Task: estimate the r²SCAN+rVV10 result for a ferroelectric o-phase (Pca21) Hf0.5Zr0.5O2 (001) layer between two grounded W (110) contacts (8 cation planes thick, ordered alloy, bcc W strained to fit the film, abrupt single-domain model, polarization counted from cubic fluorite, with 1/2 H added for each outermost cation at its top interface, polarized away from the top interface, at the interface that the polarization points toward) (remark: not checked against measurements).
Answer: areal density of O(film)–W(electrode) contacts 8.8 per nm², smallest interatomic separation between film-side O and electrode-side W 2.01 Å, interatomic distance averaged over O(film)···W(electrode) contacts 2.09 Å, areal density of Zr(film)–W(electrode) contacts 15.1 per nm², smallest interatomic separation between film-side Zr and electrode-side W 2.82 Å and interatomic distance averaged over Zr(film)···W(electrode) contacts 3.26 Å

Q: What does r²SCAN+rVV10 give for a ferroelectric o-phase (Pca21) ZrO2 (001) layer between two grounded W (110) contacts (4 cation planes thick, bcc W strained to fit the film, abrupt single-domain model, polarization counted from cubic fluorite, at the interface that the polarization points toward) (remark: not checked against measurements)?
A: The areal density of O(film)–W(electrode) contacts is 8.8 per nm², the smallest interatomic separation between film-side O and electrode-side W is 2.01 Å, the interatomic distance averaged over O(film)···W(electrode) contacts is 2.08 Å, the areal density of Zr(film)–W(electrode) contacts is 28.8 per nm², the smallest interatomic separation between film-side Zr and electrode-side W is 2.83 Å and the interatomic distance averaged over Zr(film)···W(electrode) contacts is 3.25 Å.

Task: estimate the r²SCAN+rVV10 result for the short-circuited WN(0001)/Pca2_1-HfO2(001)/WN(0001) heterostructure with each electrode terminated by its N plane (8 cation planes thick, NiAs-type WN strained to fit the film, abrupt single-domain model, polarization counted from cubic fluorite, at the interface that the polarization points away from) (remark: not checked against measurements; the electrode is strained by up to 6.7%; an electrode reconstructed).
Answer: areal density of O(film)–W(electrode) contacts 7.6 per nm², smallest interatomic separation between film-side O and electrode-side W 1.90 Å, interatomic distance averaged over O(film)···W(electrode) contacts 2.02 Å, areal density of Hf(film)–W(electrode) contacts 8.9 per nm², smallest interatomic separation between film-side Hf and electrode-side W 3.21 Å and interatomic distance averaged over Hf(film)···W(electrode) contacts 3.66 Å